Sc3Ru2Ni (P4/mmm, no. 123), Zn at the Ni position, 1 in every 4 substituted by PBEsol+DMFT → largest persistent d-electron local moment in the paramagnet 0.062 μB, maximum equal-time d-shell moment 1.425 μB
ordered Sn2CdTe2.5S0.5 (Cmmm, no. 65) by OFR2 (remark: doubtful: it includes the strain energy of another functional's geometry) → ΔE_mix vs. I4/mmm Sn2CdS3 and I4/mmm Sn2CdTe3 23.80 meV atom⁻¹
(001)-oriented CaCoF4 surface (I41/a, no. 88), 8.2 Å slab by HSE06 hybrid DFT → net magnetic moment μ 0.50 μB/atom
TaPd2 (Immm, no. 71), Sn at the Ta position, 1 in every 9 substituted by r2SCAN+SOC (remark: doubtful: it includes the strain energy of another functional's geometry) → substitution energy E_sub 0.41 eV
TiSi2 (P3212, no. 153), Ta at the Ti position, 1 in every 9 substituted by r2SCAN meta-GGA → substitution energy E_sub 0.01 eV
K2Li2TiS4 (P1, no. 1) by DFT (PBEsol) (remark: doubtful) → m_e* 5.44 m₀
(111)-oriented Ti6Al2C surface (Fm-3m, no. 225), 4.7 Å slab by PBEsol+DMFT → largest persistent d-electron local moment in the paramagnet 0.358 μB, maximum equal-time d-shell moment 1.656 μB, quasiparticle mass enhancement 1.280
ZrCoNiIn (F-43m) by r2SCAN meta-GGA → lattice parameter along the a axis 6.300 Å, ρ_calc 8.597 g/cc, average nearest-neighbor distance ⟨d_NN⟩ 2.728 Å, avg. distance from Zr to its 8 NNs 2.728 Å
(101)-oriented Zr4NiCu surface (P4/mcc, no. 124), 6.0 Å slab by HSE06 hybrid DFT → calculated VBM–CBM gap 0.00 eV
ordered AgCd1.5Hg0.5AlS4 (Pm, no. 6) by HSE06 hybrid DFT → calculated VBM–CBM gap 1.89 eV
CaLaAlS4 (P21/m, no. 11) by SevenNet-l3i5 (machine-learned potential) → ΔE_f -1.76 eV atom⁻¹
(110)-oriented Heusler ScPd2Sn surface, 11.5 Å slab by DFT (PBEsol) → DOS near E_F (about ±0.2 eV) 0.473 states/eV per atom
(100)-oriented Y2Pd2Au surface (P4/mbm, no. 127), 7.4 Å slab by DFT (PBEsol) → workfunction 3.34 eV
CsYZnTe3 (Cmcm, no. 63), Hf at the Y position, 1 in every 6 substituted by MACE-MPA-0+D3(BJ) (machine-learned potential) → substitution energy E_sub 2.08 eV
(001)-oriented Ag4Cu5 surface (P-1, no. 2), 11.6 Å slab by DFT (PBEsol) → DOS near E_F (about ±0.2 eV) 0.299 states/eV per atom
La5Pd2Al (Fmmm, no. 69), Sn at the Al position, 1 in every 4 substituted by MS-B86bl → DOS near E_F (about ±0.4 eV) 1.123 states/eV per atom
PbPdO2 (Imma), neutral Pb vacancy, 32-atom cell by PBEsol+DMFT → largest persistent d-electron local moment in the paramagnet 0.069 μB, maximum equal-time d-shell moment 0.937 μB
Sc4SbTe3 (Cmmm, no. 65), neutral Sc interstitial, supercell size: 32 atoms by DFT (PBEsol) → DOS near E_F (about ±0.4 eV) 0.692 states/eV per atom
YNiGe (Pnma, no. 62), neutral B in an interstitial position, supercell size: 24 atoms, reference: pure elements by mBEEF (remark: doubtful: it includes the strain energy of another functional's geometry) → defect formation energy 1.30 eV
Ti2NbSn (Cmcm), (010) surface, 9.6 Å film by vdW-DF3-opt2 (remark: doubtful: it includes the strain energy of another functional's geometry) → surface energy per unit area 1.84 J/m^2
Ag3Al (C2/c), (001) surface, 11.7 Å film by r2SCAN meta-GGA → calculated VBM–CBM gap 0.00 eV
La3Sb2S (P-3m1, no. 164), neutral antisite S on the Sb sublattice, supercell size: 24 atoms by HSE06 hybrid DFT → DOS near E_F (about ±0.4 eV) 0.287 states/eV per atom
(110)-oriented NbW surface (P4/nmm, no. 129), 11.2 Å slab by r2SCAN meta-GGA → surface energy per unit area 3.61 J/m^2
Mg2Zr2Zn, (001)-cut slab, ~10 Å thick, indexed on the ordered crystal's axes by HISS+SOC → DOS near E_F (about ±0.2 eV) 0.546 states/eV per atom